Computed values

1. Ag₂HgSiS₃Se (Cm, monoclinic): GW (G0W0@PBE) calculated bandgap 1.0 eV